Computed values

When tetragonal tantalum tetrachloride (P4/mcc, No. 124) is calculated with DFT-PBEsol (remark: doubtful), the density of states within about 0.4 eV of the Fermi level is 0.078 states/eV per atom.

We ran SCAN on hexagonal Mg14AlBi (P-6m2, No. 187) and found that its density of states within about 0.4 eV of the Fermi level is 0.395 states/eV per atom.

When Fe2CoNi3B6 (Amm2) is calculated with DFT-PBEsol, the density of states within about 0.4 eV of the Fermi level is 0.483 states/eV per atom, the spin polarisation near the Fermi level is -10.40 % and the largest spin moment on one atom is 1.008 μB.

We ran DFT (LDA) on monoclinic Mn3PtTe4 (C2/m, No. 12) (spins ferromagnetic) and found that its density of states within about 0.4 eV of the Fermi level is 0.838 states/eV per atom, its spin polarisation near the Fermi level is -29.64 % and its largest spin moment on one atom is 3.510 μB.

We ran DFT-PBEsol on delta-molybdenum mononitride (P63mc, No. 186) (-1% uniaxial strain along [0001]) (remark: doubtful: the average over energy may be far from the value at the Fermi level itself, and can even change the other way) and found that its density of states within about 0.4 eV of the Fermi level is 0.391 states/eV per atom.

We ran DFT (LDA) on tetragonal Ca3MnReSe7 (I4mm, No. 107) and found that its density of states within about 0.4 eV of the Fermi level is 0.552 states/eV per atom, its spin polarisation near the Fermi level is -5.52 % and its largest spin moment on one atom is 3.267 μB.

We ran TPSS on trigonal Zr4Nb2C3N3 (P-3m1, No. 164) (P-3m1 order with 33% unlike pairs) and found that its density of states within about 0.4 eV of the Fermi level is 0.292 states/eV per atom.

We ran DFT (LDA) on orthorhombic Nb2WMoSe8 (Imm2, No. 44) (+3% biaxial strain in the (010) plane, other dimensions held) (remark: doubtful) and found that its density of states within about 0.4 eV of the Fermi level is 0.403 states/eV per atom.

We ran LAK on Sb10Te3 (R-3m) and found that its density of states within about 0.4 eV of the Fermi level is 0.179 states/eV per atom.

When orthorhombic VNbSe4 (Pmma, No. 51) is calculated with DFT-PBE, the density of states within about 0.4 eV of the Fermi level is 0.522 states/eV per atom, the spin polarisation near the Fermi level is 60.52 %, the shear modulus (Hill average) is 8.51 GPa, the Young's modulus (Hill average) is 23.61 GPa and the largest spin moment on one atom is 1.317 μB.

We ran DFT (LDA) on tetragonal Hf2ZrNbO8 (P-4m2, No. 115) (-1.2% biaxial strain in the (001) plane) (remark: doubtful: the average over energy may be far from the value at the Fermi level itself, and can even change the other way) and found that its density of states within about 0.4 eV of the Fermi level is 0.266 states/eV per atom.

We ran DFT-PBE on HfW2ZrO8 (P2/m) and found that its density of states within about 0.4 eV of the Fermi level is 0.516 states/eV per atom.

When trigonal Au5Pd3Sn8 (P-3m1, No. 164) (-0.75% biaxial strain in the (0001) plane) is calculated with DFT-r2SCAN, the density of states within about 0.4 eV of the Fermi level is 0.346 states/eV per atom, the energy relative to the unstrained cell is 1.033 meV/atom and the mean in-plane stress, positive in tension is -1.031 GPa.

When monoclinic Sr5Re5Si6 (Cm, No. 8) is calculated with DFT-PBE, the density of states within about 0.4 eV of the Fermi level is 0.606 states/eV per atom.

When hexagonal HfCd2 (P63/mmc, No. 194) is calculated with DFT-PBE, the density of states within about 0.4 eV of the Fermi level is 0.954 states/eV per atom.

When hexagonal TaNb5N6 (P-6m2, No. 187) is calculated with DFT (LDA), the density of states within about 0.4 eV of the Fermi level is 0.152 states/eV per atom.

We ran DFT (LDA) on trigonal Ag5InAsO6 (P312, No. 149) and found that its density of states within about 0.4 eV of the Fermi level is 0.136 states/eV per atom.

When Nb3C2 (Pnma) is calculated with DFT-r2SCAN, the density of states within about 0.4 eV of the Fermi level is 0.459 states/eV per atom.

When Li3V3NbO8 (C2/m) (-1.5% biaxial strain in the (001) plane) is calculated with DFT-PBEsol, the density of states within about 0.4 eV of the Fermi level is 0.455 states/eV per atom, the spin polarisation near the Fermi level is 10.73 %, the largest spin moment on one atom is 1.370 μB, the energy relative to the unstrained cell is 4.023 meV/atom and the mean in-plane stress, positive in tension is -4.076 GPa.

When monoclinic ZrTi7N8 (C2/m, No. 12) (+1% biaxial strain in the (001) plane) is calculated with AM05, the density of states within about 0.4 eV of the Fermi level is 0.403 states/eV per atom.

We ran DFT-r2SCAN on WMo2N3 (Cm) and found that its density of states within about 0.4 eV of the Fermi level is 0.445 states/eV per atom and its energy relative to the C2/m order with 50% unlike pairs is 0.667 meV/atom.

We ran LDA (VWN) on C14 TiZn2 (P63/mmc, No. 194) (remark: doubtful) and found that its density of states within about 0.4 eV of the Fermi level is 1.105 states/eV per atom.

When HfZr3Cu2 (P2/m) (+1.5% shear strain between [001] and [010]) is calculated with vdW-DF-cx, the density of states within about 0.4 eV of the Fermi level is 0.660 states/eV per atom, the energy relative to the unstrained cell is 0.860 meV/atom and the shear stress is 1.010 GPa.

When cubic PbBiO3 (Pm-3m, No. 221) is calculated with DFT-r2SCAN, the density of states within about 0.4 eV of the Fermi level is 0.136 states/eV per atom.